## Mg6Pt5Ag (P2/m, monoclinic)
HSE06 hybrid DFT results
density of states within about 0.4 eV of the Fermi level: 0.204 states/eV per atom

## Ta3WS6Te2 (P1)
rev-vdW-DF2 results
density of states within about 0.4 eV of the Fermi level: 0.525 states/eV per atom

## Ti4CrCN4 (C2/m, monoclinic), neutral vacant Ti site (Va(Ti)) (next to 2 C and 4 N), 30-atom supercell
r2SCAN meta-GGA results
remark: not the ground state; doubtful: the average over energy may be far from the value at the Fermi level itself, and can even change the other way
density of states within about 0.4 eV of the Fermi level: 0.281 states/eV per atom

## Pd5CuSn2 (Pbam, orthorhombic), neutral vacant Sn site (Va(Sn)), 32-atom supercell
HSE03 results
density of states within about 0.4 eV of the Fermi level: 0.217 states/eV per atom